Simulation summary

bare ruthenium(0001) versus amorphous SiO2, OH coverage 4.1 nm⁻², initial uptake of (2,4-dimethylpentadienyl)(ethylcyclopentadienyl)ruthenium after the inhibitor acetic acid (100 Pa; a full layer wherever it stays), precursor pressure of 10 Pa | transition-state theory on rev-vdW-DF2//r2SCAN+rVV10 (no better than guessing on published processes) (remark: this method missed its lab check on sticking probabilities; first steps on ideal surfaces, not a film's selectivity; one patch of a glass that a learned potential made; the slab has a lower form; this approach missed its lab check on selectivity; uptake on Ru(0001) is rough; uptake on SiO2 is rough) | log10 of the uptake selectivity for Ru(0001) over SiO2 (ratio of rates) at 150 °C -26.3